DFT results

(100) cleavage through a layer of substitutional Re on Mo sites in molybdenum (Im-3m, #229) (Re areal density 2.52 nm⁻², i.e. 1 per 4 in-plane primitive cells, uncharged cell, interlayer spacing 1.58 Å at the cut) was studied in DFT-r2SCAN (remark: not checked against measurements; r2SCAN probably overstates the clean faces' magnetism), where its change in the rigid work of separation per Re atom (from the pure crystal's) equals 0.26 eV, its peak traction (in rigid separation) equals 43.7 GPa and its relative change in the peak traction (from the pure crystal's) equals 1.9 %.